Computed values

Formula; Space group; System; Method; Result; expt.
molybdenum selenide (Mo2Se5); C2/m, #12; -; r²SCAN+rVV10; computed smallest direct gap 1.08 eV; -
ruthenium vanadium oxide (RuVO5); Pnma, #62; -; r²SCAN+rVV10; computed smallest direct gap 0.68 eV; -
mercury rhenium chloride (HgReCl6); C2, #5; -; HSE; computed smallest direct gap 2.58 eV; -
Be2B2O5; P2_1, #4; -; HSE; computed smallest direct gap 10.39 eV; -
Sr2Be3Al2B2O11; I-4m2, #119; nonmagnetic calculation; r²SCAN; computed smallest direct gap 6.37 eV; -
magnesium tungsten molybdenum selenide (MgWMo2Se6); P-1, #2; -; r²SCAN+rVV10; computed smallest direct gap 0.34 eV; -
Sr4PbTe4Se; R3m, #160; -; HSE06+D3; "computed smallest direct gap 2.53 eV; calculated density 5.67 g/cc; signed distance to the hull of all other phases (positive above) 21 meV atom⁻¹"; -
zinc indium tin oxide (ZnIn2SnO6); Pna2_1, #33; -; r²SCAN+rVV10; computed smallest direct gap 1.53 eV; -
CsGaPo2; C2/c; -; r²SCAN+rVV10; computed smallest direct gap 1.00 eV; -
potassium manganese oxide (KMnO2); Cmcm, #63; -; r²SCAN+U; computed smallest direct gap 3.05 eV; -
nickel tantalum oxide (NiTaO4); I4_1md, #109; -; HSE; "computed smallest direct gap 2.38 eV; calculated density 7.88 g/cc; signed distance to the hull of all other phases (positive above) 134 meV atom⁻¹"; -
aluminum rhodium oxide (Al3RhO6); P2_1/c, #14; -; HSE; "computed smallest direct gap 3.72 eV; computed band gap in the presence of spin-orbit coupling 3.67 eV"; -
mercury cadmium oxide (Hg2CdO2); R-3m, #166; -; HSE; "computed smallest direct gap 1.52 eV; computed band gap in the presence of spin-orbit coupling 1.36 eV"; -
Na9Ni7Al12O36; Amm2; -; r²SCAN; computed smallest direct gap 0.48 eV; -
sodium cobalt aluminum oxide (Na2CoAlO4); Pc, #7; -; HSE; computed smallest direct gap 3.46 eV; -
CuFe2GeC2O4F12; C2/c; -; HSE; computed smallest direct gap 4.62 eV; -
MgAl2O4; P4122; no spin; HSE; "computed smallest direct gap 7.09 eV; calculated density 3.65 g/cc"; MgAl2O4 (spinel, Fd-3m): density = 3.55 g/cm³
potassium silver antimonide (K2AgSb); Cmcm, #63; -; HSE; computed smallest direct gap 1.95 eV; -
iron selenide (Fe2Se3); Imm2, #44; -; HSE; computed smallest direct gap 1.80 eV; -
zinc hafnium oxide (Zn2HfO4); Cc, #9; -; r²SCAN; computed smallest direct gap 1.57 eV; -
HgCoF6; Fm-3m; -; HSE; "computed smallest direct gap 2.13 eV; calculated density 4.44 g/cc; signed distance to the hull of all other phases (positive above) 55 meV atom⁻¹"; -
chromium tantalum oxide (Cr3Ta7O19); Pm, #6; -; HSE; computed smallest direct gap 0.71 eV; -
LiVSiO4; P4_122, #91; -; r²SCAN+U; computed smallest direct gap 1.51 eV; -
magnesium beryllium phosphide (MgBe8P6); P2/m, #10; -; HSE; computed smallest direct gap 1.50 eV; -
PtSiO4; I4_1md, #109; -; HSE; "computed smallest direct gap 3.19 eV; calculated density 8.59 g/cc; signed distance to the hull of all other phases (positive above) 133 meV atom⁻¹"; -
calcium magnesium arsenide (CaMg2As2); P-3m1, #164; -; HSE; "computed smallest direct gap 2.39 eV; calculated density 3.39 g/cc"; density = 3.4 g/cm³ (Al2CaSi2 type, X-ray density)
Ti2ON2; C2/c, #15; -; HSE; computed smallest direct gap 2.17 eV; -
Mg3Fe9O15N; R3m, #160; -; HSE; "computed smallest direct gap 2.73 eV; calculated density 4.63 g/cc; signed distance to the hull of all other phases (positive above) 40 meV atom⁻¹"; -
o-P2O5; -; -; HSE; computed smallest direct gap 7.67 eV; -
sodium cobalt tantalum oxide (NaCoTaO4); P2_1/c, #14; -; r²SCAN+U; computed smallest direct gap 2.75 eV; -
bismuth aluminum oxide (Bi2AlO5); P1, #1; -; r²SCAN+rVV10; computed smallest direct gap 1.39 eV; -
lanthanum nickel antimonide (LaNiSb); F-43m, #216; -; HSE; computed smallest direct gap 1.45 eV; -